Simulation summary

Cd2PCl (space group P-4m2) / HSE / computed band gap: 1.9 eV